Simulation summary

DFT (r2SCAN) gives Ni migration by the vacancy mechanism in TiSi2 (Cmcm) (on Ti's site, paired with a vacancy of Ti, axes a < c < b) a net Bader charge of the Ni atom in the transition state of -0.89 e, a local magnetic moment on Ni in the transition state of 0 Bohr magnetons, a transition-state relaxation volume of 10.7 Å³ and a shortest Ni–Si separation in the transition-state geometry of 2.11 Å.